Relaxed structures from a DFT study of Sr on Zr's site in HfZrO4 (P21)

They can include metastable forms and reference structures, such as a clean host or a free molecule. Learned potentials proposed many of the starting structures, and made any amorphous part.

A periodic cell (Hf32O128SrZr31, charge -1, atomic moments summing to 0.9 μB), relaxed in r2SCAN:
192
Lattice="10.1016 -10.1551 -0.0009 -10.1016 -10.1551 0.0009 -10.097 0 -10.5312" pbc="T T T"
Hf -13.962 -15.244 -10.353
Hf -8.932 -15.224 -10.373
Hf -13.988 -10.149 -10.358
Hf -8.929 -10.137 -10.36
Hf -3.867 -10.137 -10.358
Hf -13.964 -5.062 -10.365
Hf -8.919 -5.067 -10.351
Hf -19.033 -10.179 -10.348
O -7.779 -16.872 -9.946
O -2.883 -6.916 -9.855
O -7.949 -1.939 -9.896
O -12.948 -11.949 -9.832
O -7.894 -11.928 -9.833
O -2.847 -11.949 -9.841
O -12.935 -6.865 -9.824
O -7.902 -6.885 -9.839
O -0.246 -8.95 -9.368
O -10.396 -16.403 -9.264
O -10.271 -13.901 -9.322
O -5.23 -13.918 -9.347
O -15.358 -8.861 -9.318
O -10.3 -8.866 -9.323
O -5.258 -8.877 -9.333
O -10.3 -3.817 -9.328
O -5.238 -3.811 -9.334
O -5.165 -16.441 -9.129
O -0.199 -11.455 -9.13
O -15.332 -11.431 -9.134
O -10.285 -11.387 -9.134
O -5.228 -11.406 -9.128
O -10.279 -6.34 -9.121
O -5.235 -6.344 -9.125
O -7.909 -19.927 -8.641
O -12.984 -14.534 -8.609
O -7.936 -14.501 -8.603
O -2.889 -14.499 -8.607
O -2.91 -9.468 -8.598
O -13.004 -9.446 -8.605
O -7.952 -9.445 -8.604
O -7.949 -4.404 -8.592
Zr -13.959 -12.7 -8.063
Zr -8.931 -12.654 -8.068
Zr -3.843 -12.646 -8.071
Zr -13.981 -7.614 -8.067
Zr -8.914 -7.598 -8.062
Zr -3.861 -7.616 -8.062
Zr -8.903 -2.525 -8.073
Sr -8.805 -17.772 -7.972
Zr -6.196 -15.097 -7.786
Zr -11.256 -15.242 -7.74
Zr -16.318 -10.181 -7.71
Zr -11.286 -10.128 -7.73
Zr -6.236 -10.142 -7.736
Zr -1.167 -10.129 -7.724
Zr -11.284 -5.062 -7.74
Zr -6.226 -5.07 -7.731
O -12.258 -11.969 -7.194
O -7.198 -11.994 -7.194
O -2.147 -11.981 -7.182
O -12.271 -6.905 -7.185
O -7.202 -6.913 -7.192
O -2.157 -6.922 -7.202
O -7.168 -1.895 -7.192
O -6.761 -17.012 -7.147
O -9.905 -13.929 -6.671
O -4.843 -13.939 -6.665
O -9.921 -8.866 -6.666
O -4.897 -8.877 -6.672
O -9.918 -3.812 -6.674
O -4.867 -3.811 -6.668
O -14.94 -8.895 -6.616
O 0.22 -11.451 -6.474
O -14.943 -11.436 -6.452
O -9.905 -11.4 -6.474
O -4.86 -11.412 -6.463
O 0.076 -8.967 -6.514
O -9.91 -6.339 -6.472
O -4.851 -6.344 -6.464
O -4.802 -16.523 -6.449
O 0.073 -6.249 -6.345
O -7.245 -14.484 -5.978
O -2.194 -14.49 -5.959
O -12.287 -9.413 -5.956
O -7.26 -9.415 -5.965
O -2.274 -9.4 -5.973
O 2.819 -9.369 -5.986
O -7.242 -4.356 -5.954
O -2.215 -4.3 -5.974
Hf -11.274 -12.686 -5.447
Hf -6.23 -12.684 -5.43
Hf -1.167 -12.684 -5.44
Hf -11.266 -7.604 -5.431
Hf -6.224 -7.607 -5.435
Hf -1.184 -7.619 -5.415
Hf -6.224 -2.549 -5.426
Hf -6.191 -17.816 -5.324
Hf -8.938 -15.2 -5.084
Hf -3.851 -15.202 -5.061
Hf -13.96 -10.163 -5.09
Hf -8.933 -10.145 -5.093
Hf -3.896 -10.149 -5.093
Hf 1.134 -10.133 -5.091
Hf -8.931 -5.071 -5.103
Hf -3.87 -5.07 -5.103
O -2.862 -17.022 -4.568
O -7.909 -11.956 -4.574
O -2.857 -11.961 -4.565
O 2.203 -11.946 -4.57
O -7.916 -6.877 -4.585
O -2.855 -6.862 -4.555
O 2.188 -6.88 -4.62
O -2.84 -1.797 -4.561
O -5.245 -13.956 -4.064
O -0.196 -13.949 -4.068
O -10.294 -8.871 -4.066
O -5.258 -8.875 -4.061
O -5.238 -3.806 -4.063
O -0.202 -3.789 -4.061
O -0.221 -8.865 -3.998
O 4.882 -8.909 -4.021
O -0.19 -16.49 -3.88
O -10.282 -11.412 -3.864
O -5.246 -11.42 -3.856
O -0.188 -11.41 -3.865
O 4.874 -11.425 -3.857
O -5.234 -6.335 -3.872
O -5.221 -16.507 -3.844
O -0.161 -6.332 -3.809
O 2.154 -14.519 -3.352
O 2.171 -9.424 -3.361
O -2.875 -19.594 -3.346
O -7.94 -14.518 -3.334
O -2.891 -14.52 -3.337
O -7.95 -9.457 -3.344
O -2.906 -9.45 -3.334
O -2.889 -4.368 -3.339
Zr -3.839 -17.766 -2.763
Zr -8.92 -12.672 -2.793
Zr -3.872 -12.667 -2.791
Zr 1.187 -12.677 -2.809
Zr -8.91 -7.601 -2.803
Zr -3.871 -7.597 -2.802
Zr 1.177 -7.601 -2.784
Zr -3.86 -2.528 -2.794
Zr -6.231 -15.219 -2.462
Zr -1.165 -15.217 -2.463
Zr -11.277 -10.137 -2.454
Zr -6.241 -10.133 -2.453
Zr -1.192 -10.129 -2.454
Zr 3.869 -10.143 -2.461
Zr -6.234 -5.056 -2.472
Zr -1.181 -5.065 -2.46
O -7.166 -6.922 -1.989
O -2.142 -17.047 -1.918
O -7.2 -11.989 -1.931
O -2.159 -11.979 -1.924
O 2.888 -11.961 -1.932
O -2.157 -6.909 -1.917
O 2.903 -6.913 -1.94
O -2.155 -1.833 -1.92
O -4.862 -13.96 -1.406
O 0.174 -13.944 -1.411
O -9.921 -8.87 -1.406
O -4.854 -8.884 -1.404
O 0.189 -8.873 -1.384
O 5.229 -8.875 -1.394
O -4.861 -3.794 -1.403
O 0.194 -3.803 -1.4
O 0.238 -16.488 -1.255
O -4.852 -16.493 -1.199
O -9.91 -11.422 -1.208
O -4.857 -11.417 -1.198
O 0.195 -11.41 -1.202
O 5.246 -11.407 -1.199
O -4.842 -6.326 -1.208
O 0.198 -6.336 -1.179
O -2.198 -14.487 -0.699
O 2.839 -14.433 -0.734
O -7.264 -9.392 -0.705
O -2.202 -9.413 -0.686
O 2.847 -9.404 -0.703
O 7.883 -9.407 -0.72
O 2.871 -4.372 -0.698
O -2.185 -4.336 -0.694
Hf -6.224 -12.71 -0.172
Hf -1.173 -12.684 -0.167
Hf 3.869 -12.67 -0.189
Hf -6.215 -7.593 -0.189
Hf -1.172 -7.605 -0.163
Hf 3.881 -7.604 -0.167
Hf -1.164 -2.535 -0.164
Hf -1.137 -17.751 -0.143

A periodic cell (Hf32O128SrZr31, charge +1, atomic moments summing to 0.9 μB), relaxed in r2SCAN with forces of up to 0.20 eV/Å left:
192
Lattice="10.1016 -10.1551 -0.0009 -10.1016 -10.1551 0.0009 -10.097 0 -10.5312" pbc="T T T"
Hf -9.021 -15.098 -10.373
Hf -13.954 -10.197 -10.36
Hf -8.932 -10.128 -10.359
Hf -3.87 -10.136 -10.368
Hf -13.914 -5.02 -10.392
Hf -13.965 -15.246 -10.349
Hf -19.03 -10.179 -10.346
Hf -8.917 -5.065 -10.348
O -7.941 -1.931 -9.889
O -7.685 -16.881 -9.814
O -12.95 -11.955 -9.818
O -7.908 -11.928 -9.836
O -2.84 -11.946 -9.841
O -7.903 -6.884 -9.838
O -2.863 -6.905 -9.842
O -12.935 -6.847 -9.822
O -0.253 -8.95 -9.352
O -10.313 -13.869 -9.319
O -5.24 -13.926 -9.332
O -15.309 -8.902 -9.334
O -10.3 -8.859 -9.322
O -5.262 -8.877 -9.34
O -10.3 -3.811 -9.325
O -5.238 -3.818 -9.33
O -5.047 -16.483 -9.157
O -10.335 -16.391 -9.248
O -0.191 -11.45 -9.133
O -15.325 -11.45 -9.125
O -10.286 -11.378 -9.138
O -5.233 -11.409 -9.134
O -10.288 -6.338 -9.113
O -5.235 -6.348 -9.118
O -17.995 -9.744 -8.665
O -6.958 -16.917 -8.568
O -12.993 -14.539 -8.6
O -7.959 -14.48 -8.637
O -2.887 -14.483 -8.624
O -2.929 -9.482 -8.598
O -12.983 -9.445 -8.601
O -7.957 -9.446 -8.602
O -7.948 -4.401 -8.588
Zr -8.932 -12.64 -8.061
Zr -3.835 -12.628 -8.078
Zr -8.917 -7.595 -8.06
Zr -3.869 -7.62 -8.057
Zr -8.906 -2.528 -8.066
Zr -13.959 -12.713 -8.043
Zr -13.929 -7.671 -8.025
Sr -8.928 -17.859 -7.854
Zr -6.185 -14.999 -7.778
Zr -11.276 -15.248 -7.728
Zr -16.321 -10.2 -7.728
Zr -1.204 -10.159 -7.726
Zr -11.261 -10.134 -7.725
Zr -6.24 -10.139 -7.742
Zr -6.232 -5.076 -7.725
Zr -11.282 -5.049 -7.733
O -12.26 -11.96 -7.185
O -7.179 -12.021 -7.206
O -2.147 -11.991 -7.177
O -12.317 -6.864 -7.152
O -7.214 -6.906 -7.174
O -2.153 -6.933 -7.204
O -7.18 -1.866 -7.173
O -9.915 -13.933 -6.675
O -4.798 -13.928 -6.65
O -9.925 -8.863 -6.657
O -4.913 -8.872 -6.675
O -9.921 -3.819 -6.667
O -4.879 -3.808 -6.657
O -14.961 -8.88 -6.609
O -5.186 -16.503 -6.509
O 0.22 -11.469 -6.471
O -9.898 -11.4 -6.473
O -4.864 -11.408 -6.466
O 0.013 -9.018 -6.473
O -9.924 -6.344 -6.459
O -4.851 -6.342 -6.454
O -14.948 -11.429 -6.443
O 0.039 -6.251 -6.321
O 2.767 -9.245 -6.074
O -7.255 -14.495 -6.037
O -2.203 -14.507 -5.954
O -12.298 -9.399 -5.967
O -7.265 -9.421 -5.963
O -2.313 -9.389 -5.982
O -2.232 -4.293 -5.974
O -7.252 -4.345 -5.945
Hf -11.276 -12.687 -5.446
Hf -6.219 -12.677 -5.424
Hf -1.171 -12.7 -5.433
Hf -11.268 -7.607 -5.416
Hf -6.228 -7.612 -5.432
Hf -1.213 -7.629 -5.398
Hf -6.222 -2.549 -5.417
Hf -6.157 -17.861 -5.268
Hf -3.886 -15.251 -5.098
Hf -8.95 -15.186 -5.093
Hf -13.937 -10.182 -5.08
Hf -3.906 -10.155 -5.093
Hf -8.935 -10.14 -5.086
Hf 1.131 -10.139 -5.091
Hf -8.932 -5.077 -5.097
Hf -3.887 -5.055 -5.092
O 2.215 -6.844 -4.732
O -2.894 -17.055 -4.591
O -7.903 -11.954 -4.578
O -2.856 -11.961 -4.565
O 2.217 -11.918 -4.558
O -2.861 -6.842 -4.553
O -2.839 -1.799 -4.555
O -7.908 -6.874 -4.544
O -5.255 -13.986 -4.083
O -0.193 -13.949 -4.056
O -10.294 -8.863 -4.052
O -5.26 -8.886 -4.059
O -0.21 -3.788 -4.06
O -0.211 -8.864 -3.991
O 4.894 -8.922 -4.011
O -5.247 -3.804 -4.045
O -0.199 -16.49 -3.86
O -10.282 -11.409 -3.866
O -5.248 -11.446 -3.861
O -0.185 -11.402 -3.871
O -5.251 -6.342 -3.86
O -5.205 -16.528 -3.823
O 4.88 -11.427 -3.847
O -0.136 -6.332 -3.807
O -7.934 -14.517 -3.357
O -2.904 -14.548 -3.367
O 2.208 -9.388 -3.409
O -2.868 -19.597 -3.344
O 2.153 -14.513 -3.338
O -7.95 -9.453 -3.334
O -2.895 -9.433 -3.346
O -2.892 -4.372 -3.329
Zr -8.924 -12.675 -2.8
Zr -3.868 -12.692 -2.805
Zr 1.186 -12.667 -2.816
Zr -8.916 -7.597 -2.787
Zr -3.846 -7.587 -2.829
Zr 1.182 -7.6 -2.787
Zr -3.854 -2.529 -2.785
Zr -3.816 -17.77 -2.741
Zr -6.229 -15.222 -2.464
Zr -1.185 -15.209 -2.465
Zr -6.251 -10.171 -2.478
Zr -1.189 -10.122 -2.46
Zr -6.244 -5.061 -2.452
Zr -1.163 -5.061 -2.472
Zr 3.869 -10.15 -2.448
Zr -11.272 -10.133 -2.445
O 2.908 -6.915 -1.964
O -2.115 -17.041 -1.916
O -7.204 -11.997 -1.933
O -2.172 -11.972 -1.928
O 2.883 -11.965 -1.923
O -7.19 -6.914 -1.871
O -2.142 -6.908 -1.922
O -2.152 -1.823 -1.914
O -4.862 -13.966 -1.411
O 0.166 -13.924 -1.394
O -9.911 -8.862 -1.388
O -4.838 -8.899 -1.424
O 0.196 -8.858 -1.391
O 5.229 -8.881 -1.398
O -4.866 -3.802 -1.386
O 0.201 -3.797 -1.401
O -4.846 -16.501 -1.189
O 0.276 -16.479 -1.207
O -9.901 -11.416 -1.212
O -4.857 -11.426 -1.202
O 0.192 -11.396 -1.212
O 5.242 -11.417 -1.197
O -4.797 -6.339 -1.225
O 0.203 -6.33 -1.178
O -2.201 -14.476 -0.704
O 2.829 -14.45 -0.711
O -7.24 -9.39 -0.714
O -2.193 -9.414 -0.686
O 2.842 -9.404 -0.713
O 7.88 -9.39 -0.72
O 2.871 -4.378 -0.703
O -2.167 -4.321 -0.706
Hf -6.066 -7.699 -0.269
Hf -6.223 -12.72 -0.17
Hf 3.855 -12.665 -0.181
Hf -1.19 -12.65 -0.181
Hf -1.161 -7.598 -0.165
Hf 3.879 -7.606 -0.168
Hf -1.144 -2.519 -0.164
Hf -1.129 -17.751 -0.126

A periodic cell (Hf16O64SrZr15, charge +2), relaxed in HSE06 with forces of up to 0.14 eV/Å left:
96
Lattice="-0.0046 0 10.5321 10.0993 0 5.2652 -0.0023 10.1551 5.266" pbc="T T T"
O 2.203 0.469 1.802
Sr 1.586 2.566 2.812
O 3.787 3.404 3.766
O 0.166 6.381 3.853
O 0.079 1.188 4.02
O 5.216 1.248 3.959
O 0.067 3.921 4.176
O 2.721 0.772 4.402
O 7.95 0.718 4.542
Hf 3.673 2.199 5.522
Hf 1.145 5.182 5.451
O 2.062 3.327 5.89
O 7.152 3.253 5.94
O 2.118 8.226 5.88
O 4.835 6.311 6.461
O 4.981 1.163 6.6
O 9.805 2.09 6.678
O 4.818 3.744 6.662
O 2.4 0.964 6.958
O 7.307 0.724 7.171
O 2.144 5.827 7.188
O 7.189 5.753 7.183
Zr 6.224 7.603 7.73
Zr 1.152 7.686 7.735
Zr 6.268 2.527 7.761
Zr 1.123 2.597 7.751
Zr 3.848 5.092 8.032
Zr 3.888 10.114 8.05
Zr 8.898 5.054 8.152
O 2.84 3.301 8.555
O 7.907 3.271 8.65
O 2.88 8.311 8.587
O 7.904 8.345 8.598
O 5.262 1.252 9.137
O 5.218 6.337 9.1
O 0.166 6.356 9.093
O 0.19 1.272 9.163
O 0.126 3.824 9.29
O 5.225 3.814 9.281
O 0.185 8.835 9.335
O 5.242 8.871 9.305
O 2.871 0.763 9.709
O 2.852 5.845 9.796
O 7.888 5.857 9.796
O 7.833 0.741 9.876
Hf 3.878 2.562 10.308
Hf 3.866 7.629 10.328
Hf 8.923 7.667 10.326
Hf 8.924 2.54 10.401
Hf 1.252 5.015 10.636
Hf 6.221 5.058 10.67
Hf 1.098 10.127 10.7
Hf 6.265 10.129 10.687
O 7.197 3.253 11.227
O 2.282 3.363 11.172
O 7.26 8.355 11.242
O 2.205 8.387 11.251
O 4.809 1.261 11.743
O 4.874 6.376 11.704
O 9.917 1.249 11.839
O 9.87 6.465 11.753
O 4.846 3.834 11.906
O 4.885 8.861 11.921
O 9.907 9.152 11.902
O 9.859 3.84 11.985
O 2.175 5.783 12.43
O 7.199 5.824 12.422
O 7.18 0.678 12.476
Zr 6.174 2.471 12.925
Zr 1.182 7.58 12.985
Zr 6.269 7.636 12.972
Zr 3.938 5.269 13.217
Zr 8.89 5.14 13.306
Zr 3.929 10.122 13.348
Zr 8.863 10.148 13.475
O 7.782 3.335 13.832
O 7.935 8.324 13.911
O 2.85 8.366 13.858
O 5.161 3.781 14.423
O 5.246 6.362 14.377
O 0.184 8.885 14.524
O 5.222 8.873 14.572
O 2.82 5.835 14.998
O 7.878 5.778 15.09
Hf 8.781 2.572 15.452
Hf 3.864 7.57 15.609
Hf 8.918 7.528 15.657
Hf 1.303 10.064 15.888
Hf 6.226 5.061 16.035
Hf 6.191 10.116 15.98
O 7.221 8.3 16.501
O 9.898 6.167 17.009
O 9.778 3.56 17.164
O 4.833 8.841 17.19
O 9.904 8.817 17.193
Zr 8.918 10.13 18.589

A periodic cell (Hf16O64SrZr15, charge +1, net moment 1 μB), relaxed in HSE06 with forces of up to 0.51 eV/Å left:
96
Lattice="-0.0046 0 10.5321 10.0993 0 5.2652 -0.0023 10.1551 5.266" pbc="T T T"
O 2.22 0.423 1.858
Sr 1.178 2.454 2.689
O 5.236 1.269 3.914
O 0.196 6.385 3.858
O 0.002 1.148 4.066
O 0.034 3.916 4.22
O 2.764 0.92 4.445
O 7.905 0.755 4.542
O 2.863 5.77 4.497
Hf 3.934 2.452 5.273
Hf 1.129 0.033 5.449
Hf 1.153 5.123 5.465
O 2.194 3.296 5.847
O 7.173 3.22 5.935
O 2.127 8.213 5.917
O 4.882 1.213 6.511
O 9.846 1.208 6.467
O 4.844 6.305 6.482
O 4.877 3.772 6.734
O 2.215 0.777 7.137
O 7.217 0.691 7.192
O 2.168 5.775 7.214
O 7.202 5.759 7.184
Zr 6.294 2.522 7.749
Zr 1.181 7.637 7.734
Zr 1.173 2.558 7.758
Zr 6.245 7.59 7.754
Zr 8.909 -0.001 8.084
Zr 3.856 5.078 8.096
Zr 8.945 5.074 8.071
Zr 3.872 10.121 8.074
O 2.894 3.248 8.639
O 7.949 3.251 8.595
O 2.887 8.316 8.627
O 7.917 8.356 8.617
O 5.212 1.242 9.082
O 5.223 6.338 9.138
O 0.157 6.354 9.136
O 0.195 1.305 9.151
O 5.293 3.797 9.331
O 0.206 8.851 9.318
O 5.233 8.874 9.342
O 0.248 3.81 9.354
O 2.845 0.741 9.792
O 7.775 0.787 9.819
O 2.836 5.834 9.831
O 7.896 5.871 9.799
Hf 4.015 2.436 10.256
Hf 8.882 2.535 10.428
Hf 3.847 7.619 10.363
Hf 8.947 7.633 10.361
Hf 6.278 5.134 10.677
Hf 1.078 5.196 10.695
Hf 6.267 10.125 10.699
O 7.253 8.344 11.246
O 7.227 3.331 11.287
O 2.412 3.421 11.281
O 2.203 8.416 11.252
O 4.877 1.246 11.746
O 9.893 1.307 11.834
O 4.867 6.364 11.754
O 9.88 6.351 11.765
O 5.013 3.801 11.942
O 9.901 8.867 11.945
O 9.945 3.825 12.029
O 4.881 8.873 11.953
O 2.156 5.852 12.431
O 7.223 0.732 12.468
O 3.14 3.408 12.498
O 7.223 5.834 12.456
Zr 1.157 7.662 13.002
Zr 6.26 7.66 13.007
Zr 6.271 2.475 13.067
Zr 8.896 5.093 13.346
Zr 3.91 5.301 13.305
Zr 3.84 10.102 13.324
Zr 8.928 0.032 13.365
O 7.885 3.303 13.928
O 2.897 8.287 13.867
O 7.915 8.36 13.907
O 5.291 6.377 14.419
O 4.919 3.799 14.56
O 0.184 8.91 14.566
O 5.214 8.885 14.609
O 7.9 5.812 15.119
Hf 8.905 7.64 15.634
Hf 8.965 2.558 15.686
Hf 3.869 7.599 15.668
Hf 6.212 5.048 15.987
Hf 1.156 10.138 15.994
Hf 6.217 10.108 15.986
O 7.226 8.343 16.531
O 9.897 6.438 17.032
O 9.839 3.923 17.105
O 4.847 8.836 17.232
O 9.905 8.94 17.197

A periodic cell (Hf16O64SrZr15), relaxed in HSE06 with forces of up to 0.25 eV/Å left:
96
Lattice="-0.0046 0 10.5321 10.0993 0 5.2652 -0.0023 10.1551 5.266" pbc="T T T"
O 2.221 0.423 1.856
Sr 1.212 2.51 2.509
O 0.166 6.398 3.845
O 5.288 1.273 3.855
O 2.829 3.492 3.857
O 0.074 1.174 4.032
O 0.007 3.939 4.182
O 2.877 0.795 4.513
O 7.895 0.69 4.552
Hf 4.166 2.429 5.137
O 2.381 3.484 5.25
Hf 1.164 0.035 5.437
Hf 1.111 5.241 5.365
O 7.158 3.193 5.948
O 2.113 8.227 5.925
O 9.818 1.165 6.446
O 4.925 1.192 6.508
O 4.852 6.329 6.468
O 0.055 3.806 6.716
O 4.87 3.773 6.683
O 2.219 0.848 7.099
O 2.169 5.767 7.138
O 7.226 0.675 7.215
O 7.206 5.775 7.188
Zr 1.183 7.609 7.745
Zr 6.224 7.597 7.736
Zr 6.256 2.505 7.779
Zr 1.109 2.467 7.897
Zr 3.849 0.003 8.064
Zr 3.849 5.097 8.055
Zr 8.92 5.069 8.058
Zr 3.866 10.114 8.073
O 2.878 3.264 8.44
O 7.911 3.242 8.602
O 2.896 8.292 8.604
O 7.9 8.337 8.607
O 5.191 1.26 9.11
O 0.166 6.318 9.103
O 5.224 6.345 9.127
O 0.141 1.251 9.169
O 0.192 3.784 9.343
O 5.224 3.813 9.348
O 0.215 8.842 9.326
O 5.236 8.873 9.339
O 2.776 0.798 9.764
O 7.815 0.779 9.818
O 2.834 5.851 9.783
O 7.863 5.857 9.818
Hf 3.864 2.543 10.336
Hf 8.927 2.526 10.391
Hf 3.862 7.61 10.364
Hf 8.908 7.627 10.353
Hf 1.162 5.079 10.707
Hf 6.224 5.096 10.713
Hf 6.278 10.084 10.724
O 2.283 3.406 11.117
O 7.269 3.331 11.268
O 7.234 8.317 11.257
O 2.209 8.4 11.25
O 4.838 1.286 11.732
O 9.846 6.34 11.744
O 9.884 1.295 11.834
O 4.859 6.352 11.76
O 4.836 3.809 12.013
O 9.897 8.838 11.959
O 4.872 8.861 11.969
O 7.195 0.724 12.446
O 2.193 5.82 12.458
O 7.213 5.784 12.487
Zr 6.256 2.562 12.979
Zr 6.249 7.632 13.021
Zr 1.177 7.657 12.983
Zr 8.874 0.002 13.336
Zr 8.935 5.045 13.327
Zr 3.916 5.199 13.352
Zr 8.928 10.147 13.358
O 7.976 3.22 13.856
O 7.922 8.337 13.9
O 2.856 8.406 13.878
O 5.245 6.376 14.405
O 5.304 3.818 14.562
O 0.155 8.89 14.568
O 5.22 8.899 14.594
O 2.834 5.955 15.021
O 7.919 5.787 15.096
Hf 3.858 7.636 15.64
Hf 8.929 7.606 15.631
Hf 8.909 2.535 15.687
Hf 6.244 5.069 15.986
Hf 1.141 10.107 15.992
Hf 6.201 10.15 15.971
O 7.238 8.342 16.511
O 9.934 6.407 17.023
O 9.746 3.907 17.088
O 4.857 8.864 17.215
O 9.921 8.926 17.199

A periodic cell (Hf16O64SrZr15, charge -2), relaxed in HSE06 with forces of up to 0.18 eV/Å left:
96
Lattice="-0.0046 0 10.5321 10.0993 0 5.2652 -0.0023 10.1551 5.266" pbc="T T T"
O 2.189 0.393 1.874
Sr 1.235 2.518 2.536
O 3.133 3.366 3.411
O 0.19 6.374 3.843
O 5.237 1.289 3.881
O 0.046 1.166 4.006
O 0.041 3.905 4.179
O 7.882 0.73 4.539
O 2.825 0.782 4.528
O 2.872 5.82 4.568
Hf 3.909 2.581 5.091
Hf 1.141 0.028 5.431
Hf 6.222 0.013 5.443
Hf 1.171 5.086 5.439
O 2.17 3.263 5.94
O 2.122 8.216 5.905
O 7.211 3.231 5.973
O 9.817 1.171 6.422
O 4.849 1.268 6.49
O 4.862 6.351 6.477
O 4.872 3.824 6.668
O 2.153 0.712 7.18
O 7.193 0.696 7.202
O 2.159 5.769 7.208
O 7.225 5.799 7.207
Zr 6.233 2.535 7.733
Zr 1.187 2.554 7.745
Zr 1.19 7.623 7.726
Zr 6.233 7.622 7.735
Zr 3.851 0.022 8.066
Zr 8.91 0.004 8.071
Zr 3.864 5.09 8.064
Zr 8.937 5.065 8.06
Zr 3.858 10.146 8.08
O 2.931 3.237 8.533
O 7.912 3.243 8.598
O 2.903 8.291 8.598
O 7.916 8.343 8.601
O 0.175 1.281 9.128
O 5.211 1.276 9.118
O 0.169 6.346 9.109
O 5.233 6.357 9.112
O 0.23 3.811 9.291
O 5.251 3.829 9.318
O 0.2 8.851 9.314
O 5.234 8.894 9.33
O 7.813 0.742 9.82
O 2.832 0.758 9.814
O 2.858 5.843 9.802
O 7.893 5.844 9.821
Hf 8.902 2.529 10.383
Hf 3.876 2.565 10.352
Hf 3.859 7.613 10.361
Hf 8.916 7.612 10.359
Hf 6.187 0.008 10.709
Hf 1.171 5.082 10.705
Hf 6.232 5.09 10.705
O 2.286 3.415 11.11
O 2.181 8.368 11.225
O 7.23 8.354 11.234
O 7.245 3.296 11.258
O 9.896 6.332 11.736
O 4.886 6.372 11.722
O 4.832 1.292 11.759
O 9.88 1.292 11.801
O 4.916 3.838 11.943
O 9.893 8.842 11.948
O 4.856 8.896 11.95
O 9.933 3.809 11.983
O 7.193 0.719 12.458
O 2.181 5.836 12.457
O 7.227 5.811 12.468
Zr 6.232 2.566 13.022
Zr 1.17 7.645 12.986
Zr 6.227 7.637 12.995
Zr 8.897 0.034 13.345
Zr 3.881 5.093 13.34
Zr 8.928 5.073 13.325
O 7.967 3.239 13.869
O 7.917 8.331 13.877
O 2.87 8.353 13.866
O 5.237 6.378 14.392
O 5.39 3.839 14.592
O 0.158 8.895 14.571
O 5.221 8.903 14.585
O 7.925 5.807 15.103
Hf 3.859 7.611 15.623
Hf 8.92 7.62 15.625
Hf 8.947 2.554 15.652
Hf 6.251 5.082 15.983
Hf 1.15 10.127 15.973
O 7.22 8.342 16.498
O 9.923 6.411 17.018
O 9.777 3.918 17.072
O 4.846 8.877 17.21
O 9.898 8.923 17.197

A periodic cell (Hf16O64SrZr15, charge -1, net moment 1 μB), relaxed in HSE06:
96
Lattice="-0.0046 0 10.5321 10.0993 0 5.2652 -0.0023 10.1551 5.266" pbc="T T T"
O 2.204 0.407 1.877
Sr 1.278 2.534 2.557
O 0.195 6.383 3.848
O 5.254 1.273 3.908
O 0.064 1.184 4.007
O 0.058 3.913 4.169
O 7.904 0.725 4.549
O 2.822 0.775 4.536
O 2.877 5.785 4.536
Hf 3.896 2.491 5.217
Hf 1.129 0.025 5.44
Hf 6.239 0 5.439
Hf 1.163 5.112 5.443
O 7.175 3.235 5.949
O 2.153 3.255 5.89
O 2.121 8.213 5.904
O 9.844 1.205 6.445
O 4.864 1.24 6.518
O 4.856 6.339 6.474
O 4.865 3.803 6.691
O 2.167 0.729 7.171
O 7.211 0.706 7.197
O 2.159 5.769 7.201
O 7.214 5.788 7.188
Zr 1.168 2.555 7.747
Zr 1.18 7.627 7.728
Zr 6.231 7.622 7.735
Zr 6.242 2.528 7.758
Zr 3.847 -0.001 8.079
Zr 8.927 0.02 8.074
Zr 3.86 5.093 8.072
Zr 8.944 5.073 8.062
Zr 3.874 10.143 8.082
O 2.912 3.243 8.529
O 7.919 3.254 8.593
O 2.899 8.296 8.595
O 7.917 8.343 8.599
O 0.173 1.293 9.131
O 5.208 1.267 9.117
O 0.158 6.346 9.107
O 5.232 6.353 9.116
O 0.2 3.811 9.292
O 5.246 3.821 9.322
O 0.202 8.857 9.313
O 5.24 8.885 9.328
O 2.83 0.747 9.81
O 7.817 0.758 9.817
O 2.85 5.846 9.807
O 7.897 5.846 9.81
Hf 3.87 2.558 10.341
Hf 3.854 7.626 10.347
Hf 8.911 2.538 10.383
Hf 8.924 7.62 10.353
Hf 6.192 0.002 10.704
Hf 1.153 5.078 10.691
Hf 6.236 5.091 10.696
O 2.283 3.411 11.114
O 2.181 8.366 11.233
O 7.237 8.351 11.233
O 7.242 3.295 11.254
O 9.887 6.345 11.74
O 4.871 6.385 11.726
O 4.832 1.295 11.753
O 9.875 1.296 11.805
O 4.918 3.866 11.939
O 4.865 8.895 11.949
O 9.895 8.859 11.943
O 9.928 3.818 11.983
O 7.188 0.722 12.459
O 2.163 5.808 12.463
O 7.217 5.823 12.458
Zr 6.212 2.542 12.998
Zr 1.154 7.654 12.986
Zr 6.247 7.658 12.994
Zr 8.899 0.035 13.347
Zr 8.908 5.079 13.327
Zr 3.908 5.209 13.271
O 3.327 3.279 13.892
O 7.894 3.274 13.892
O 2.881 8.317 13.858
O 7.921 8.35 13.882
O 5.251 6.373 14.383
O 5.221 3.801 14.58
O 0.168 8.904 14.563
O 5.216 8.893 14.593
O 7.903 5.815 15.103
Hf 3.854 7.599 15.63
Hf 8.919 7.622 15.625
Hf 8.941 2.556 15.659
Hf 6.244 5.08 16.003
Hf 1.148 10.136 15.982
O 7.221 8.345 16.501
O 9.922 6.411 17.018
O 9.776 3.911 17.08
O 4.845 8.874 17.21
O 9.893 8.926 17.194
